Computed values

TiN(100) (clean surface), reaction MoF6 → MoF5* + F* at a full inhibitor layer of bis(dimethylamino)dimethylsilane (bound by SiMe2(NMe2)2 → SiC4H12N* + C2H6N*; 1.1 per nm²), less one molecule per cell,, 1.78 nm² surface unit cell, gas-phase pressure of 10 Pa
functional: transition-state theory on r2SCAN+rVV10
remark: not checked against measurements; a higher saddle may lie on the way; the rate leaves out the wait in a deeper state, so may be far too fast; with estimated vibrations
Arrhenius activation energy of the reaction from the adsorbed state (400 °C): 0.98 eV
log10 of the prefactor of the reaction from the adsorbed state in s⁻¹ (400 °C): 13.2
log10 of the rate constant of the reaction from the adsorbed state in s⁻¹ (400 °C): 5.9
log10 of the reverse rate constant in s⁻¹ (400 °C): -6.9
log10 of the reaction probability per collision (400 °C): 0.0

densified amorphous SiO2, one Cl2 molecule, at one cell's bottleneck, in a ring of 10 Si and 10 O atoms, centred 2.14 Å from the nearest atom of the undisturbed glass, closest contact Cl to O 2.39 Å
functional: transition-state theory on r2SCAN+rVV10
remark: not checked against measurements; the glass is a bond-switching model; for the intact gas, which may also react with the glass; uncertain by an order of magnitude or more; a real film may be far more permeable
log10 of the permeability in mol/(m s Pa) (that cell's, dilute gas, 25 °C): -64.7
log10 of the permeability in mol/(m s Pa) (that cell's, dilute gas, 200 °C): -46.9
log10 of the permeability in mol/(m s Pa) (that cell's, dilute gas, 400 °C): -37.9
log10 of the permeability in mol/(m s Pa) (that cell's, dilute gas, 900 °C): -28.6